Simulation summary

* the aqueous cleavage of the Al-O bond of Al(OH)2(H2O)-OAl(OH)2(H2O) (a cluster model of Al2O3) by OH⁻, 3 further explicit waters, etchant at 1 mol/L, hydrolysis: ωB97M-V/SMD//B3LYP-D4 (remark: this method missed its lab check; includes the metal's uptake of water; the metal may hold too few waters; forms with a further bridge, which can be much lower, were left out) electronic energy of the reactant complex relative to the isolated reactants -152.5 kJ/mol, classical barrier height for Al–O bond rupture relative to separated reactants -122.3 kJ/mol, ΔE_elec of the product complex vs. separated reactants -135.0 kJ/mol
* a-HfO2 (6.7 OH/nm²), reaction [C5H9O2]* + Hf(NMe2)4 → NMe2* + [C5H9O2]Hf(NMe2)3* (Hf(NMe2)4 = tetrakis(dimethylamido)hafnium) at a full inhibitor layer of pivalic acid (bound by tBuCOOH + OH* → C5H9O2* + H2O; 3.3 per nm²), in-plane cell area 1.19 nm², pressure of the gas 10 Pa: transition-state theory on optB88-vdW//r2SCAN+rVV10 (remark: not checked against measurements; a higher saddle may lie on the way; an unconfirmed saddle; one patch of a glass that a learned potential made; with estimated vibrations) Arrhenius activation energy Ea with the adsorbed state as initial state, T = 250 °C 2.07 eV, log10 of the rate constant from the adsorbed state in s⁻¹ at 250 °C -12.5, log10 of the forward rate per site in s⁻¹ at 250 °C, ignoring the reverse reaction -20.2
* a-InGaZnO4 (cooling rate 3 K/ps), O atom (bonded to 1 In, 1 Ga and 1 Zn; 3.28 Å from the defect) at an O vacancy holding one H (charge +1; as H on metal; the missing O was bonded to 2 In, 1 Ga and 1 Zn; nearest metals In at 2.1 Å, Zn at 2.2 Å, Ga at 2.2 Å, In at 2.8 Å and Ga at 3.3 Å): r²SCAN (remark: not checked against measurements; a learned potential made the glass; includes a lasting rearrangement of the glass; without the cell's charged background, about 0.2 eV higher per unit of positive charge; with the core hole its sign may differ) initial-state O 1s core-level binding energy shift relative to the O average in the defect-free film -0.38 eV, O 1s binding energy shift in the initial-state approximation, relative to the same atom without the defect -0.13 eV
* methylated amorphous SiO2 (a model of SiOCH), with 2.8 Si-CH3 and 1.4 OH per nm², reaction [C2H3O2]* + Ru(C6H6)(chd) → [C2H3O2]Ru(C6H6)* + chd (Ru(C6H6)(chd) = (benzene)(1,3-cyclohexadiene)ruthenium) at a full inhibitor layer of acetic acid (bound by AcOH + OH* → C2H3O2* + H2O; 0.7 per nm²), 1.45 nm² cell, gas at 10 Pa: transition-state theory on r2SCAN+rVV10 (remark: not checked against measurements; from a constrained structure, not a true saddle; one patch of a glass that a learned potential made; the products lie above the transition state; the separated products may be too high; the slab may have a lower form; with estimated vibrations) log10(net TOF / s⁻¹) at 150 °C, without competing reactions -37.6, log10(net TOF / s⁻¹) at 250 °C, without competing reactions -30.1, log10(net TOF / s⁻¹) at 350 °C, without competing reactions -25.0
* dissociation of adsorbed MoO2F into adsorbed MoO2 and F on Si-precovered Mo(110) (16.9 Si atoms per nm²), 1.12 nm² surface supercell: harmonic transition-state theory on RPBE//rev-vdW-DF2 (remark: the surface itself rearranges; the layer rearranges into a higher form than its reference, and a lower one may exist; an adsorbed state may be short-lived; the barrier may be too high, as the path starts above the reactants' lowest state) log10 of the forward rate coefficient in s⁻¹ at 200 °C 8.9, log10 of the forward rate coefficient in s⁻¹ at 300 °C 9.7, log10 of the forward rate coefficient in s⁻¹ at 400 °C 10.2
* appearance of F⁺ from gaseous GeF3 under electron impact (co-products: GeF2 + 2 e⁻): r2SCAN-D4//ωB97X-D3(BJ) (remark: not checked against measurements) reaction threshold energy from thermochemistry at 0 K 20.58 eV
* ligand-exchange pathway from Ti(CH3)Cl3 + AlH3 to TiHCl3 + AlH2(CH3) in the gas phase: r2SCAN-D4//ωB97X-D3(BJ) (remark: not checked against measurements; a lower saddle may exist) relative enthalpy ΔH of the singlet TS in step 1 of 2 at 298 K (separated reactants as zero) -2.4 kJ/mol
* substitutional nitrogen impurity (N_O) in an amorphous oxide of In and Zn in the atomic ratio 1:1, O site, originally CN = 3 with r(O–Zn) = 1.87, 1.95 Å and r(O–In) = 2.03 Å: HISS (remark: a learned potential made the glass; not checked against measurements, and a related check on crystals missed; a single hole may be bound too weakly; one site in one model) effective two-electron correlation energy (U_eff) 0.63 eV
* gas-phase reaction Al(CH3CH(CH2)CH3)3 → AlH(CH3CH(CH2)CH3)2 + CH3C(CH2)CH3: ωB97M(2)//PBE0-D3(BJ) (remark: the same calculation in ωB97M-V missed its lab check on main-group barriers) activation enthalpy at 298 K (one step) 109.7 kJ/mol
* amorphous MoO3 with 4.1 OH per nm² (a model of molybdenum's native oxide) versus amorphous SiO2 with 4.1 OH per nm², initial uptake of MoOCl4 with no inhibitor, precursor at 10 Pa: transition-state theory on HSE06-D3(BJ)//r2SCAN+rVV10 (no better than guessing on published processes) (remark: r2SCAN+rVV10 missed its lab check on sticking probabilities; first steps on ideal surfaces, not a film's selectivity; one patch of a glass that a learned potential made; the limits are for a further step that takes 1 s or no time; the slab has a lower form; this approach missed its lab check on selectivity; uptake on oxidised Mo is rough) lower bound on log₁₀(r_Mo,ox/r_SiO2) for oxidized Mo at 250 °C -8.6, lower bound on log₁₀(r_Mo,ox/r_SiO2) for oxidized Mo at 400 °C -9.5, lower bound on log₁₀(r_Mo,ox/r_SiO2) for oxidized Mo at 550 °C -10.1, log10(rox-Mo/r_SiO2) upper bound (250 °C) -3.1, log10(rox-Mo/r_SiO2) upper bound (400 °C) -2.3, log10(rox-Mo/r_SiO2) upper bound (550 °C) -1.8
* PH3 adsorbed on single-layer MoS2 without a substrate, molecularly adsorbed at 0.72 per nm²: RPA+rSE@PBEsol//r2SCAN+rVV10 (remark: not checked against measurements) adsorption energy (negative if bound) -0.17 eV
* 4H-SiC (P63mc) doped with aluminum to 1.3×10²¹ cm⁻³ (2.78% of the silicon sites), ordered array of neutral impurities on hexagonal (h) sites, 4 nearest-neighbor C, pure host's r2SCAN lattice, local symmetry 3m, spin-orbit coupling neglected: r²SCAN (remark: not checked against measurements; another form is close in energy, and other methods may prefer it) EV − EF (undoped host with the same number of holes in jellium) 0.196 eV